Simulation summary

Calculations on a (100) slab of Co2Cu (space group C2/m) (9.0-Å-thick slab) with DFT-PBE yield an average DOS within approximately ±0.2 eV of the Fermi level of 0.962 states/eV per atom, a spin polarization ratio near the Fermi energy of -67.34 % and a maximum spin magnetic moment on a single atom of 1.746 Bohr magnetons. With WC, we obtain for delta-tungsten mononitride (space group P-6m2) an average DOS within approximately ±0.2 eV of the Fermi level of 0.517 states/eV per atom and an average Fermi velocity of 7.010 10⁵ m/s.